Calculated properties

Q: What does one-shot HSE06 on r2SCAN+rVV10 orbitals and geometries give for an M-phase (P21/c) Hf<sub>0.5</sub>Zr<sub>0.5</sub>O<sub>2</sub> (001) film with 6 layers of metal ions and vacuum on both sides (layer-ordered Hf/Zr, (2×1) surface cell, no adsorbates, 1 Sr on Hf sites with 1 O vacancy per 53 Å² cell, dopants one cation layer below the surface on the face with the lower pre-doping vacuum level) (remark: not checked against measurements; includes a lasting rearrangement of the host)?
A: The solution energy E<sub>sol</sub> referenced to NaCl-type SrO and monoclinic HfO<sub>2</sub> is 0.326 eV per Sr.

Task: estimate the LDA on r2SCAN+rVV10 geometries result for an M-phase (P21/c) ZrO<sub>2</sub> (001) film with 6 layers of metal ions and vacuum on both sides (2×1, no adsorbates, 1 Sr_Zr + 1 V_O / 54 Å², dopants in the outermost cation layer) (remark: not checked against measurements).
Answer: solution energy E<sub>sol</sub> referenced to NaCl-type SrO and monoclinic ZrO<sub>2</sub> -1.315 eV per Sr and vacuum-level offset of the doped film minus that of the undoped film (dopant-side face relative to the opposite face) -1.69 eV